Simulation summary

When a surface Ga atom (bonded to 3 N, and to O of the adsorbate; level with the adsorbate-free surface's top heavy atom) beside intact adsorbed AlMe2(OiPr) on pristine GaN (101̄0) facet (adsorption density 1.01 nm⁻²) is calculated with r2SCAN ΔSCF on r2SCAN+rVV10 geometries (remark: its lab check passed, but had no case like this; its calibration, in a metal, may not carry over; at best metastable, as a reacted form is lower), the core-level Ga 2p3/2 binding energy (from the vacuum level of the adsorbate-free surface, calibrated to one measured line) is 1121.73 eV.